[SevenNet-l3i5 (machine-learned potential)] Al4InP4As (Imm2): elastic Debye temperature = 400.8 K
[HSE] TaCo2B4 (Immm): energy of formation = -0.40 eV per atom
[HSE] Mn4RuGe (Cmmm): calculated band gap = 0.00 eV
[LAK] Bi4Pt3La3 (I-43d): calculated band gap = 0.00 eV
[OFR2] PbRb2Se2O8 (R-3m): energy of formation = -1.23 eV per atom
[SCAN] Al2LuYO6 (P-3m1): energy of formation = -3.62 eV per atom
[HISS] TaV6 (I4/mmm) (remark: doubtful: it relaxed to a cell whose proportions differ from the given one's by over 8%): calculated band gap = 0.00 eV
[r2SCAN+D3(BJ)] AuAg6 (R-3m), at 2.5 GPa: density of states within about 0.2 eV of the Fermi level = 0.265 states/eV per atom
[N12-SX] C5H6N2O4 (P-1), P = 6 GPa: calculated smallest direct gap = 4.369 eV
[HSE06+D3(BJ)] In3GaSe3S (R3m), +3.6% shear strain between [11-20] and [0001]: calculated smallest direct gap = 1.278 eV
[PET-OMat-S (machine-learned potential)] CoRhScSi2 (C2), under uniaxial strain of -1% in the [100] direction: energy relative to the unstrained cell = 1.123 meV/atom, uniaxial stress, positive in tension = -2.500 GPa
[HSE] Cs2LiAlH6 (Fm-3m): mean electron mass = 0.43 electron masses
[WC] BiSc2SbO6 (R3): volume = 13.4 Å³ per atom
[LDA] Cs2KTiF6 (Fm-3m): density of states within about 0.2 eV of the Fermi level = 0.819 states/eV per atom, spin polarisation near the Fermi level = 100 %, largest spin moment on one atom = 0.695 μB
[BEEF-vdW] V2ZrS (Cmcm): volume = 14.9 Å³ per atom
[r²SCAN] AlKTe2 (C2/c): volume = 37.3 Å³ per atom
[rev-vdW-DF2] rock salt indium monophosphide: density of states within about 0.2 eV of the Fermi level = 0.563 states/eV per atom, mean Fermi velocity = 7.285 10⁵ m/s
[mBEEF] AlRhPu (P-62m) (remark: not the ground state): density of states within about 0.2 eV of the Fermi level = 2.442 states/eV per atom, spin polarisation near the Fermi level = 72.41 %, largest spin moment on one atom = 5.301 μB
[r2SCAN+rVV10] Cd3Sn3Se2Te4 (Cm), cell parameters taken from Sn3Ge3Se2Te4: mean distance to the nearest neighbour = 2.930 Å, mean distance from the Cd site to its 6 nearest neighbours = 2.993 Å
[GGA-PBEsol] Pd5V (Cmmm), biaxially strained by -0.8% in the (100) plane: calculated band gap = 0.00 eV
[GGA-PBEsol] Ge3Se4 (C2/m), +1.6% biaxial strain in (010), no Poisson relaxation: calculated band gap = 0.00 eV
[LAK] BiInKCs (R3m), P = 1 GPa: volume = 43.5 Å³ per atom
[GGA-PBEsol] ZnCdSe2 (P3m1): volume = 25.2 Å³ per atom
[r2SCAN+rVV10] MnGa2SbO8 (Cmmm), at 5 GPa: net moment = 0.17 μB per atom
[r²SCAN] Si4CSn2Ge (P1), Cm order with 33% unlike pairs: density of states within about 0.4 eV of the Fermi level = 0.210 states/eV per atom, energy relative to the Cm order with 100% unlike pairs = 13.87 meV/atom
[GGA-PBEsol] dinickel nitride (P42/mnm): energy of formation = 0.12 eV per atom
[WC] La3PbN2 (I4/mmm), on the lattice of La3SnN2: density of states within about 0.2 eV of the Fermi level = 0.596 states/eV per atom
[BLYP] InMg4Se5 (I4/mmm): density of states within about 0.2 eV of the Fermi level = 0.060 states/eV per atom
[r2SCAN+D3(BJ)] AsN2F5 (Immm) (remark: doubtful: two programs disagree under rev-vdW-DF2): volume = 15.0 Å³ per atom
[GGA-PBEsol] Ga2Co5Mn (I4/mmm), biaxially strained by -1% in the (110) plane: net moment = 1.11 μB per atom
[LC-ωPBE] CF-type calcium monoaluminate, P = 16 GPa: calculated band gap = 12.71 eV
[DSH] Sc2Si4O11 (P-1), under uniaxial strain of +0.8% in the [100] direction: calculated band gap = 8.44 eV